Simulation summary

LiC12 (No. 191), isolated sheet, 3-layer | r²SCAN+D4 (remark: doubtful) | work function: 3.32 eV
calcium ruthenium trioxide (No. 182) | GGA-PBEsol | unit cell dimension a: 5.444 angstrom | c: 5.102 angstrom | volumetric mass density: 4.797 g/cm3 | average nearest-neighbor distance: 2.062 angstrom | mean separation ⟨d⟩ between calcium and its 6 closest neighbors: 2.351 angstrom